* MgAgAs-type SnAuHo: r²SCAN single-axis rms displacement u_rms (Ho, 298 K) 0.078 Å, single-axis rms displacement u_rms (Au, 298 K) 0.083 Å, single-axis rms displacement u_rms (Sn, 298 K) 0.077 Å
* CrPt2Se6 (C2/m): r2SCAN+rVV10 single-axis rms displacement u_rms (Pt, 298 K) 0.085 Å, single-axis rms displacement u_rms (Cr, 298 K) 0.104 Å, single-axis rms displacement u_rms (Se, 298 K) 0.097 Å
* Sr2Cu2CoO2S2 (I4/mmm): r²SCAN single-axis rms displacement u_rms (Sr, 298 K) 0.085 Å, single-axis rms displacement u_rms (Cu, 298 K) 0.141 Å, single-axis rms displacement u_rms (Co, 298 K) 0.081 Å, single-axis rms displacement u_rms (O, 298 K) 0.092 Å, single-axis rms displacement u_rms (S, 298 K) 0.095 Å
* RhLaBa3O6 (R-3c): r²SCAN single-axis rms displacement u_rms (Ba, 298 K) 0.082 Å, single-axis rms displacement u_rms (La, 298 K) 0.072 Å, single-axis rms displacement u_rms (Rh, 298 K) 0.063 Å, single-axis rms displacement u_rms (O, 298 K) 0.089 Å
* Cu2BaF7 (C2/c): r²SCAN single-axis rms displacement u_rms (Ba, 298 K) 0.099 Å, single-axis rms displacement u_rms (Cu, 298 K) 0.084 Å, single-axis rms displacement u_rms (F, 298 K) 0.112 Å
* D019 Ir3Mo: r²SCAN single-axis rms displacement u_rms (Mo, 298 K) 0.047 Å, single-axis rms displacement u_rms (Ir, 298 K) 0.047 Å
* ordered Mg0.5Zn0.5Te (P-4m2): r2SCAN+rVV10 single-axis rms displacement u_rms (Mg, 298 K) 0.134 Å, single-axis rms displacement u_rms (Zn, 298 K) 0.135 Å, single-axis rms displacement u_rms (Te, 298 K) 0.119 Å
* Sc2Cu2O5 (Pna2_1): r²SCAN single-axis rms displacement u_rms (Cu, 298 K) 0.078 Å, single-axis rms displacement u_rms (Sc, 298 K) 0.069 Å, single-axis rms displacement u_rms (O, 298 K) 0.075 Å